DFT results

A C atom (bonded to 2 O, and to N of the surface) of intact adsorbed CO2 on clean AlN(10-10) (at a coverage of 1.08/nm²) was studied in r2SCAN+rVV10, where its d_min(C–O) equals 1.27 Å, its largest bonded C–O distance equals 1.30 Å, its C(adsorbate)-N(surface) bond distance equals 1.38 Å and its z − z(top heavy atom of the adsorbate-free surface) equals 1.1 Å. A C atom (bonded to 2 O and C) of gaseous propionic acid (EtCOOH) (isolated, in vacuum) was studied in r2SCAN+rVV10, where its d_min(C–O) equals 1.20 Å, its largest bonded C–O distance equals 1.36 Å and its bond length d(C-C) equals 1.50 Å. A C atom (bonded to 2 O and C, and to Ru of the surface) of intact adsorbed CF3COOH on bare RuAl(110) (coverage 1.00 per nm²) was studied in r2SCAN+rVV10, where its d_min(C–O) equals 1.36 Å, its largest bonded C–O distance equals 1.43 Å, its bond length d(C-C) equals 1.52 Å, its C(adsorbate)-Ru(surface) bond distance equals 2.05 Å and its z − z(top heavy atom of the adsorbate-free surface) equals 2.0 Å. Within r2SCAN+rVV10, a C atom (bonded to 2 O and C) of intact adsorbed EtCOOH on OH-terminated amorphous Al2O3 (7.2 OH nm⁻²) (at a coverage of 0.90/nm²) (remark: one small patch, and a learned potential made the glass; the surface is metastable, as it has a lower form) is found to have a d_min(C–O) of 1.24 Å, a largest bonded C–O distance of 1.29 Å, a bond length d(C-C) of 1.50 Å and a z − z(top heavy atom of the adsorbate-free surface) of 1.0 Å. A C atom (bonded to 2 O and C) of intact adsorbed EtCOOH on dried amorphous SiO2 substrate with exposed, strained silicon sites and 1.4 × 10¹⁴ free OH groups per cm² (at a coverage of 0.69/nm²) was studied in r2SCAN+rVV10 (remark: one small patch, and a learned potential made the glass; the surface is metastable, as it has a lower form; at best metastable, as a reacted form is lower), where its d_min(C–O) equals 1.27 Å, its largest bonded C–O distance equals 1.28 Å, its bond length d(C-C) equals 1.48 Å and its z − z(top heavy atom of the adsorbate-free surface) equals 0.7 Å. Within r2SCAN+rVV10, a C atom (in C3H5O2; bonded to 2 O and C) of reacted EtCOOH (split into C3H5O2 (on Hf) and H (on O)) on hydroxylated (-111) face of monoclinic-phase HfO2 bearing 2.3 terminal and 2.3 bridging OH groups per square nanometer (at a coverage of 0.76/nm²) (remark: other products may be lower) is found to have a d_min(C–O) of 1.26 Å, a largest bonded C–O distance of 1.28 Å, a bond length d(C-C) of 1.51 Å and a z − z(top heavy atom of the adsorbate-free surface) of 0.7 Å. Within r2SCAN+rVV10, a C atom (bonded to 2 O and C, and to Si of the surface) of intact adsorbed CF3COOH on clean NiSi(010) slab (Miller indices referred to the Pnma cell with b shortest) (at a coverage of 0.89/nm²) (remark: the thin slab distorts; the surface is metastable, as it has a lower form; at best metastable, as a reacted form is lower) is found to have a d_min(C–O) of 1.38 Å, a largest bonded C–O distance of 1.45 Å, a bond length d(C-C) of 1.53 Å, a C(adsorbate)-Si(surface) bond distance of 2.00 Å and a z − z(top heavy atom of the adsorbate-free surface) of 1.7 Å. A C atom (bonded to 2 O and C, and to Ir of the surface) of intact adsorbed CF3COOH on bare Ir(111) (coverage 0.98 per nm²) was studied in r2SCAN+rVV10, where its d_min(C–O) equals 1.34 Å, its largest bonded C–O distance equals 1.51 Å, its bond length d(C-C) equals 1.54 Å, its C(adsorbate)-Ir(surface) bond distance equals 2.10 Å and its z − z(top heavy atom of the adsorbate-free surface) equals 2.0 Å.